Simulation summary

r²SCAN on r²SCAN+rVV10 geometries run on (101) surface of α-cristobalite SiO2 with a single-silanol density of 4.9 nm⁻², N atom (in C4H14N3Zr; bonded to 2 H and Zr; accepting an H bond from O) of the adsorbed product of the step O-Zr(NMe2)3* + NH3 → O-Zr(NH2)(NMe2)2* + HNMe2 (earlier: Zr(NMe2)4 binds at O-H and loses NMe2 as HNMe2), 0.61 nm⁻² coverage (remark: the product may have lower forms) finished: ground-state QTAIM charge of N = -1.41 e, net Bader charge of the core-ionized nitrogen atom, core-hole charge included = -1.29 e, ΔN_Bader of the adsorbate (core-hole state minus ground state, overestimates charge transfer) = 0.15
optB88-vdW//rev-vdW-DF2 run on CH3NCH2 adsorbed on Al-terminated Al3Ti(110) (remark: the same calculation in rev-vdW-DF2 missed its lab check on binding energies) finished: harmonic-oscillator adsorption free energy at 10 Pa, 200 °C = -0.06 eV, harmonic-oscillator adsorption free energy at 10 Pa, 300 °C = 0.22 eV, harmonic-oscillator adsorption free energy at 10 Pa, 400 °C = 0.50 eV
r²SCAN-D4//PBE0-D3(BJ) run on the gas-phase reaction Zn(nBu)Cl → ZnCl + nBu (remark: the same calculation in ωB97M-V missed its lab check) finished: bond dissociation enthalpy (BDE) at 298 K = 273.4 kJ mol⁻¹
r²SCAN-D4//PBE0-D3(BJ) run on the gas-phase reaction AsBr → As + Br finished: bond dissociation enthalpy (BDE) at 298 K = 271.2 kJ mol⁻¹
HSE06 on r²SCAN geometries run on InGaZnO4 in a low-density amorphous state at 5.24 g/cm³, O atom (bonded to 1 In, 1 Ga and 1 Zn; 1.92 Å from the defect) at interstitial H (charge +1; as a hydroxyl; nearest metals Ga at 2.3 Å, Zn at 2.6 Å, Zn at 2.8 Å, Ga at 3.3 Å and In at 3.5 Å) (remark: such values missed their lab check; a learned potential made the glass) finished: oxygen-17 quadrupolar coupling C_Q = 2.94 MHz
HSE06 on r²SCAN+rVV10 geometries run on antipolar o-ZrO2 (Pbca) doped with 3.12 cat.% Ta and with N on 1.56% of the anion sites, zero pressure, one Zr31TaO63N SQS (remark: not checked against measurements) finished: energy of the highest filled state with respect to the polar Pca2_1 phase's, with the anions as the alignment reference = -0.20 eV, conduction band edge relative to that of the polar Pca21 phase, with levels aligned at the anions = -0.13 eV
r²SCAN+rVV10 run on clean Ru(0001), reaction Ru(EtCp)2 → C14H17Ru* + H* (by C-H scission; Ru(EtCp)2 = bis(ethylcyclopentadienyl)ruthenium) at a full inhibitor layer of 1-hexyne (bound by BuCCH → C6H9* + ½ H2; 6.3 per nm²), less one molecule per cell,, slab cell with a surface area of 1.57 nm² finished: d(C–H) of the reacting pair at the TS = 1.69 Å, d(H–Ru) of the reacting pair at the TS = 1.86 Å, d(C–Ru) of the reacting pair at the TS = 2.35 Å
ωB97M-V/SMD//B3LYP-D4 run on second transition state in the aqueous cleavage of the Al-O bond of Al(OH)2(H2O)-OSi(OH)3 (a cluster model of a silicate of Al) by HF2⁻, 3 further explicit waters, etchant at 1 mol/L, a path on which the metal first binds the new group; at this point: Al-F forms finished: WBI(Al–O_leaving) = 0.55, q_IAO(central Al) = 1.54 e, IAO charge on the leaving O = -1.06 e, Wiberg bond index of the forming Al–F bond = 0.14
r2SCAN run on a-InGaZnO (In:Ga:Zn = 10:1:1), In atom (bonded to 6 O; 2.60 Å from the defect) at interstitial H (charge -1; as a hydroxyl; nearest metals Zn at 2.5 Å, In at 2.6 Å, In at 2.7 Å, In at 3.4 Å and In at 3.6 Å) (remark: such values missed their lab check, which had only other elements; a learned potential made the glass; it may ionize in a larger cell; metals trap two of the electrons, and in HSE06 such forms are almost never as stable as charge +1; includes a lasting rearrangement of the glass) finished: quadrupole coupling constant C_Q of ¹¹⁵In = -148 MHz, ηQ = 0.87
HSE06 on r²SCAN geometries run on amorphous In-Zn-O with In:Zn = 1:2, In atom (bonded to 5 O; to 6 O without the defect; 2.37 Å from the defect) at an O vacancy (charge 0; the missing O was bonded to 2 In and 2 Zn; nearest metals In at 2.0 Å, Zn at 2.0 Å, Zn at 2.1 Å, In at 2.4 Å and Zn at 3.4 Å) (remark: such values missed their lab check, which had only other elements; a learned potential made the glass; it may ionize in a larger cell) finished: quadrupole coupling constant C_Q of ¹¹⁵In = -285 MHz
LDA run on wz-AlN:Ca,Ta with 25% Ca and 12.5% Ta as percentages of all cation sites, zero pressure, one Al30Ca12Ta6N48 SQS finished: ε⊥^S (static, E ⊥ c) = 11.41, clamped static relative permittivity along the c axis = 14.81
r²SCAN ΔSCF on r²SCAN+rVV10 geometries run on clean Mo(110), surface Mo atom (bonded to 10 Mo, and to C and O of the adsorbate; 0.1 Å above the adsorbate-free surface's top heavy atom) beside intact adsorbed acetone, 0.89 nm⁻² coverage finished: Mo 3d5/2 binding energy (referenced to the Fermi level, calibrated to one measured line) = 227.84 eV, Mo 3d5/2 binding energy shift relative to the substrate peak = -0.06 eV, initial-state Mo 3d5/2 chemical shift referenced to the substrate signal = 0.08 eV, final-state term of ΔEB(Mo 3d5/2) relative to the substrate peak = -0.14 eV
CCSD(T)//PBE0-D3(BJ) run on gas-phase reaction Zr(NiPr2)(OMe)3 → Zr(NHiPr)(OMe)3 + propene (remark: not checked against measurements) finished: one-step enthalpic barrier at 298 K = 272.7 kJ mol⁻¹
transition-state theory with Eckart tunneling on ωB97M-V//ωB97X-D3(BJ) run on gas-phase abstraction Ir(EtCp)(cod) + CH3 → Ir(cyclo[C(CHCH3)CHCHCHCH])(cod) + CH4, cod: 1,5-cyclooctadiene (remark: not checked against measurements) finished: high-pressure-limit log₁₀(reaction efficiency per collision) at 100 °C = -9.0, high-pressure-limit log₁₀(reaction efficiency per collision) at 200 °C = -8.1, high-pressure-limit log₁₀(reaction efficiency per collision) at 300 °C = -7.5, high-pressure-limit log₁₀(reaction efficiency per collision) at 400 °C = -7.0
r²SCAN on HSE06 geometries run on rutile TiO2 (space group P42/mnm), W-on-Ti substitution, charge +1, spin 1/2, about D2h symmetry, nucleus: O with 1 W at 1.92 Å and 2 Ti at 2.05 Å, 1.92 Å from the atom with the most spin, mean of 2 alike finished: eQV_zz/h at the ¹⁷O nucleus = 1.15 MHz, Voronoi spin population of the atom = -0.006 electrons
PBE0-D3(BJ)//ωB97X-D3(BJ) run on gas-phase dissociative electron attachment e⁻ + HfCp → Hf + Cp⁻ (remark: not checked against measurements; an atom's spin-orbit lowering may be too small) finished: thermochemical threshold at 0 K = 2.54 eV
optB88-vdW//r²SCAN+rVV10 run on clean W(110), inhibitor layer of benzoic acid (bound by PhCOOH → C7H5O2* + ½ H2), slab cell with a surface area of 1.48 nm² (remark: r2SCAN+rVV10 missed its lab check on layers' densities and losses) finished: mean reaction energy of the molecules added between 0 and 0.7 per nm² = -3.66 eV, mean reaction energy of the molecules added between 0.7 and 1.3 per nm² = -3.98 eV, mean reaction energy of the molecules added between 1.3 and 2 per nm² = -4.06 eV, mean reaction energy of the molecules added between 2 and 2.7 per nm² = -1.20 eV
ωB97X-D3(BJ) run on gaseous C6F12O⁺, doublet, cation of: perfluoro(2-methyl-3-pentanone) finished: maximum Hirshfeld atomic spin population for F = 0.06, minimum Hirshfeld atomic spin population ρs(C) = 0.01, maximum Hirshfeld atomic spin population for C = 0.14, Hirshfeld spin population on the O atom = 0.43
r²SCAN-D4//ωB97X-D3(BJ) run on negative-ion formation pathway Te(SH) + e⁻ → SH⁻ + Te in the gas phase (remark: not checked against measurements) finished: thermochemical threshold at 0 K = 0.16 eV
transition-state theory on ωB97M-V//PBE0-D3(BJ) run on gas-phase reaction Sn(OEt)2 → SnH(OEt) + MeCHO (remark: not checked against measurements; the saddle lies below the separated products) finished: log10 of the first-order rate coefficient at the high-pressure limit, in s⁻¹, at 200 °C = -0.8, log10 of the first-order rate coefficient at the high-pressure limit, in s⁻¹, at 300 °C = 1.7, log10 of the first-order rate coefficient at the high-pressure limit, in s⁻¹, at 400 °C = 3.5
RPBE-D3//r²SCAN+rVV10 run on ZnEt2 adsorbed on bare monoclinic HfO2(001), molecularly adsorbed at 0.95 per nm² (remark: not checked against measurements; the surface is metastable, as it has a lower form) finished: E_ads (negative for stable adsorption) = -0.93 eV
r2SCAN run on SiC (space group F-43m), Bi on Si's site at the extrinsic stacking fault on (111), charge +1 finished: QTAIM charge of Bi in the site adjacent to the fault plane = 1.44 e, shortest interatomic distance from Bi at the site adjacent to the fault plane (closest site) = 2.135 Å, Bader charge of Bi far from the fault = 1.39 e, shortest bond length of Bi in the bulk-like region away from the fault = 2.139 Å
r²SCAN + transition-state theory with r²SCAN vibrations run on IrSi (iridium silicide) (space group Pnma), missing Si atom (remark: this method missed its lab check on diffusion in compounds; the perfect crystal would probably distort at 0 K; the crystal distorts easily, so it may depend on the cell) finished: base-10 logarithm of the b-axis defect diffusivity in cm²/s at 300 °C = -12.9
rev-vdW-DF2 run on Ge(100)-(2×1)-H phase with all dimers doubly occupied as H–Ge–Ge–H, band of the umbrella of CH3 bonded to N (2 modes per cell) at the reacting site after the step Ge-H* + SiMe3(NMe2) → Ge-NMe2* + SiHMe3, A_cell = 1.3 nm² (remark: the product may have lower forms) finished: mean harmonic wavenumber weighted by IR intensity = 1397 cm⁻¹